{"formula": "first intermediate in the aqueous oxidation of the Ge-Te bond of GeH2(OH)-TeGeH3 (a cluster model of GeTe) by H2O2", "case": "3 further explicit waters, etchant at 1 mol/L, multistep oxidation; at this point: with the bond whole after the oxidant has split", "xc": "ωB97M-V/SMD//B3LYP-D4", "bond order (Wiberg) of the Ge–Te linkage to the departing fragment": 0.80, "intrinsic atomic orbital (IAO) charge on the Ge center [e]": 0.82, "IAO partial charge of the leaving tellurium atom [e]": 0.85}